Simulation summary

| Compound | Symmetry | Case | Method | Remark | Result |
|---|---|---|---|---|---|
| Na2TaVSe4 | #187 | iodine substituting for selenium (3-fold site), 1 out of 16 | PBEsol | doubtful | total spin moment m_s of the cell 1 μ_B; maximum site-projected spin moment 1.200 μ_B |
| PtN2O2 | R-3m | Ag substituting for Pt, 1 in 7 | rVV10 | - | total spin moment m_s of the cell 1 μ_B; maximum site-projected spin moment 0.335 μ_B |
| Na6OTe2 | P-3m1 | neutral Na vacancy, 27-atom cell | AM05 | doubtful: the moment doesn't fit the electron count, so bands are partly filled on this k-mesh | total spin moment m_s of the cell 0.783 μ_B; maximum site-projected spin moment 0.142 μ_B |
| Sc2TaNbO8 | #3 | cadmium substituting for scandium (site 2 of 2), 1 out of 4 | r2SCAN | - | total spin moment m_s of the cell 0.999 μ_B; maximum site-projected spin moment 0.145 μ_B |
| zinc-blende ZnS | #216 | palladium substituting for zinc, 1 out of 16 | PBEsol | - | total spin moment m_s of the cell 2 μ_B; maximum site-projected spin moment 0.759 μ_B |
| Ba2ZrSnO6 | #225 | bismuth substituting for tin, 1 out of 4 | r2SCAN+rVV10 | doubtful | total spin moment m_s of the cell 0.407 μ_B; maximum site-projected spin moment 0.077 μ_B |
| SiC2N4 | Pn-3m | Mo substituting for Si, 1 in 8 | PBEsol | - | total spin moment m_s of the cell 2 μ_B; maximum site-projected spin moment 0.800 μ_B |
| BiSeBr | - | neutral Br vacancy in a sheet, 36-atom cell | PBEsol | - | total spin moment m_s of the cell 0.993 μ_B |
| Cd3Zn5S5Se3 | #8 | neutral zinc vacancy (site 4 of 5), 32-site supercell | r2SCAN | doubtful | total spin moment m_s of the cell 0.211 μ_B; maximum site-projected spin moment 0.114 μ_B |
| Na2SnBr4 | #65 | neutral bromine vacancy (5-fold site), 28-site supercell | r2SCAN+rVV10 | - | total spin moment m_s of the cell 1 μ_B; maximum site-projected spin moment 0.365 μ_B |
| spinel SnGe2N4 | - | neutral germanium vacancy, 28-site supercell | r2SCAN+D3(BJ) | - | total spin moment m_s of the cell 4 μ_B; maximum site-projected spin moment 0.611 μ_B |
| Bi2InS4Cl | #12 | silicon substituting for bismuth, 1 out of 6 | r2SCAN+rVV10 | - | total spin moment m_s of the cell 1 μ_B; maximum site-projected spin moment 0.294 μ_B |
| BaO8Cl2 | #70 | nitrogen substituting for oxygen (2-fold site), 1 out of 32 | r2SCAN | - | total spin moment m_s of the cell 1 μ_B; maximum site-projected spin moment 0.488 μ_B |
| Zn3In2Se6 | #156 | neutral copper interstitial defect, 33-site supercell | r2SCAN+D3(BJ) | doubtful: the moment doesn't fit the electron count, so bands are partly filled on this k-mesh | total spin moment m_s of the cell 0.777 μ_B; maximum site-projected spin moment 0.045 μ_B |
| Cu3PS2Se2 | Pmn21 | Bi substituting for Se (site 1 of 2), 1 in 8 | LDA | doubtful | total spin moment m_s of the cell 0.412 μ_B; maximum site-projected spin moment 0.085 μ_B |
| hexagonal ZnTe | #186 | niobium substituting for zinc, 1 out of 18 | r2SCAN | - | total spin moment m_s of the cell 3 μ_B; maximum site-projected spin moment 1.988 μ_B |
| K2CaMgAs2 | #115 | tin substituting for arsenic, 1 out of 8 | r2SCAN | - | total spin moment m_s of the cell 1 μ_B; maximum site-projected spin moment 0.374 μ_B |
| Ca4IrO6 | R-3c | Si substituting for O, 1 in 24 | r2SCAN | - | total spin moment m_s of the cell 2 μ_B; maximum site-projected spin moment 0.425 μ_B |
| MgCu2O4 | #74 | nitrogen substituting for oxygen (next to 2 Cu and 2 Mg), 6.25% N doping | LDA | doubtful | total spin moment m_s of the cell 0.002 μ_B |
| CsSrSbBr6 | #149 | neutral bromine vacancy, 27-site supercell | vdW-DF-cx | - | total spin moment m_s of the cell 1 μ_B; maximum site-projected spin moment 0.744 μ_B |
| Ca2LaRuO6 | R-3 | Ir substituting for Ru, 1 in 4 | LDA | doubtful: the moment doesn't fit the electron count, so bands are partly filled on this k-mesh | total spin moment m_s of the cell 6.356 μ_B; maximum site-projected spin moment 1.773 μ_B |
| BaMgH4 | #63 | bismuth substituting for magnesium, 1 out of 8 | WC | - | total spin moment m_s of the cell 1 μ_B; maximum site-projected spin moment 0.406 μ_B |
| Ca3VN3 | Cmcm | Cd substituting for V, 1 in 4 | r2SCAN | - | total spin moment m_s of the cell 1 μ_B; maximum site-projected spin moment 0.365 μ_B |
| WMoSTe3 | #8 | vanadium substituting for tungsten, 1 out of 4 | HISS | doubtful | total spin moment m_s of the cell 1 μ_B; maximum site-projected spin moment 1.575 μ_B |